Si(100)-(2×1), with one NH2 and one H on each dimer, and every NH2 on the same side of the row, Ta atom (bonded to 5 Cl, and to N of the surface) of intact adsorbed TaCl5, coverage 0.85 per nm² by r2SCAN ΔSCF on r2SCAN+rVV10 geometries (remark: not checked against measurements; less sure for a transition metal in a compound) -> Ta 4f7/2 BE shift, initial-state part (reference: Ta bonded to 5 Cl in gas-phase TaCl5) -0.95 eV